Calculated properties

## In2Al2P3Sb [Pm, no. 6]
MACE-MPA-0 (machine-learned potential) results
shear modulus (VRH average): 27.80 GPa
Young's modulus (Voigt–Reuss–Hill average): 73.37 GPa
ν_VRH: 0.320
empirically estimated Vickers hardness: 4.198 GPa
longitudinal acoustic velocity (polycrystalline average): 5.074 km/s
transverse acoustic velocity vT in polycrystalline form: 2.613 km/s

## Co3Ni4Ge4 [P3m1, no. 156], (11-20) in-plane biaxial strain of +1%
GGA-PBEsol results
near-Fermi-level density of states (DOS, window half-width ≈ 0.4 eV): 0.849 states/eV per atom
strain energy Es: 1.912 meV atom⁻¹
average in-plane stress (σxx + σyy)/2 (tensile > 0): 2.545 GPa

## CdZnSSe [P3m1]
Stillinger-Weber (force field) results
remark: without LO-TO splitting
maximum zone-center phonon frequency (no LO-TO splitting): 424 cm-1

## Co3RhAl4 [Im-3m, no. 229], (110) in-plane biaxial strain of -1.5%
GGA-PBEsol results
near-Fermi-level density of states (DOS, window half-width ≈ 0.2 eV): 0.396 states/eV per atom

## rock-salt hafnium nitride
LDA results
bulk modulus B0: 311 GPa
expt.: bulk modulus 306 GPa (rock salt, from single-crystal elastic constants)

## rutile hafnium oxide, initial structure: Imma
GGA-PBE results
total energy with respect to the Pa-3 structure: -104.3 meV atom⁻¹

## VReS4, sheet, -2% biaxial strain in its plane
r²SCAN results
remark: doubtful
electron effective mass m*: 0.63 m_0

## Si7C6Ge [Cm]
PET-OMAD-S (machine-learned potential) results
lowest zone-center optical phonon frequency (negative if imaginary): 38.33 cm-1